HSE06 gives a Mg-on-Ag substitution in CuAg₂FrSe₂ (No. 12) (substitution level 1/8) a computed widest gap near the Fermi level of 1.952 eV, a net spin moment of the cell of 1 μB and a largest spin moment on one atom of 0.066 μB.

HSEsol gives a Co-on-Al substitution in B20 AlPd (substitution level 1/16) a density of states within about 0.4 eV of the Fermi level of 0.261 states/eV per atom, a spin polarisation near the Fermi level of 6.91 %, a net spin moment of the cell of 2.216 μB and a largest spin moment on one atom of 2.514 μB.

HSE06 predicts that ordered Mg₀.₂₅Cd₀.₇₅S₀.₂₅Te₀.₇₅ (No. 156) has an electron effective mass of 0.14 m_e.

HSEsol predicts that a Mo-on-Fe substitution (site 2 of 5) in Ni₃PdFe₅Mn (No. 99) (doped with 20% molybdenum) has a density of states within about 0.4 eV of the Fermi level of 0.411 states/eV per atom, a spin polarisation near the Fermi level of -32.38 %, a net spin moment of the cell of 18.93 μB and a largest spin moment on one atom of 3.821 μB.

DD-PBE0 predicts that an Ir-on-Ni substitution in ilmenite nickel titanium trioxide (No. 148) (substitution level 1/8) has a computed widest gap near the Fermi level of 1.651 eV, a computed gap between filled and empty levels of 0.000 eV, a net spin moment of the cell of 13 μB and a largest spin moment on one atom of 1.625 μB.

HISS predicts that HfSn₂F₈ (No. 12) has a computed band gap of 5.51 eV.

SCAN gives a Hf-on-Ti substitution (next to 2 C and 4 N) in Nb₂Ti₃CN₄ (No. 12) (doped with 16.7% hafnium) (remark: doubtful: the cells may differ in a second way, such as a distortion that only some of them made, so their differences needn't come from the stated change) a density of states within about 0.4 eV of the Fermi level of 0.333 states/eV per atom.

BEEF-vdW predicts that a neutral S vacancy defect (site 1 of 4) in PtSn₃S₆Te₂ (No. 8) (24-atom simulation cell, with respect to the elemental phases) has a formation energy of 1.47 eV.

LDA gives neutral antisite Ni on the Sc sublattice in GaNi₂Sc (No. 225) (32-atom simulation cell, with respect to the elemental phases) (remark: doubtful: it includes the strain energy of another functional's geometry) a formation energy of 1.94 eV.

evGW0@r²SCAN predicts that a Pd-on-Ti substitution in baddeleyite titanium(IV) oxide (substitution level 1/8) has a computed widest gap near the Fermi level of 3.028 eV and a computed gap between filled and empty levels of 3.028 eV. As measured, undoped TiO2 (anatase, I41/amd) has a band gap of 3.3 eV (approximate value).

optB86b-vdW predicts that an Y-on-Zr substitution in ordered Zr₀.₅Ti₀.₅Te₂ (No. 10) (substitution level 1/4) has a density of states within about 0.4 eV of the Fermi level of 0.400 states/eV per atom.

r²SCAN gives a Ti-on-Sc substitution in Sc₃C₂ (No. 167) (substitution level 1/18) a lattice constant a of 5.693 Å, a lattice constant c of 16.06 Å, a mean distance from the doped site to its 4 nearest neighbours of 2.170 Å and a change in volume per atom of -1.346 %.

PBEsol predicts that a (11-20)-oriented surface of ScYRb₂S₄ (No. 164) (d_slab = 9.8 Å) has a computed band gap of 1.75 eV.

PBEsol gives a neutral Fe vacancy (12-fold site) in Fe7GaN2 (Fm-3m) (40-atom cell, from the pure elements) a formation energy of 1.03 eV.

PBEsol predicts that neutral antisite Al on the Ge sublattice in AlFe₂Ge (No. 123) (32-atom simulation cell, with respect to the elemental phases) has a formation energy of -0.49 eV.

HSE06 predicts that a Li-on-Cu substitution in CuYOSe (No. 129) (substitution level 1/8) has a computed widest gap near the Fermi level of 2.588 eV and a computed gap between filled and empty levels of 2.588 eV. Experiment gives undoped CuYOSe (tetragonal, P4/nmm) an optical gap of 2.58 eV (powder, direct, diffuse reflection).

PBEsol gives the (311) surface of MgPt3 (Pm-3m) (10.6 Å film) a work function of 4.73 eV.

HSE06 predicts that a neutral Nb vacancy defect in AuPt₉Nb₂ (No. 123) (24-atom simulation cell) has a density of states within about 0.4 eV of the Fermi level of 0.593 states/eV per atom.

PBEsol gives a neutral In vacancy defect in B2 InY (32-atom simulation cell) a density of states within about 0.4 eV of the Fermi level of 0.622 states/eV per atom.

HISS predicts that a (110) slab of In₅AgMg₄ (thickness of about 9 Å, with substitution of the outermost In by Cd) has a work function of 3.96 eV.

PET-OMAD-S (machine-learned potential) predicts that Cd2Al8As7PS2 (Pm) has a bulk modulus of 68 GPa.

LDA gives a (001)-oriented surface of ordered Ga₀.₅Al₀.₅P (No. 11) (d_slab = 6.4 Å) an electron affinity of 3.64 eV.

PBEsol+DMFT gives a neutral Ba vacancy defect (site 1 of 2) in MoBaO₃ (No. 194) (40-atom simulation cell) a largest lasting moment of a d shell in the paramagnet of 0.535 μB and a largest instantaneous moment of a d shell of 1.682 μB.

HSE12s gives the (110) surface of Mg3TaPd4 (P4/mmm) (8.3 Å film) a density of states within about 0.2 eV of the Fermi level of 0.445 states/eV per atom.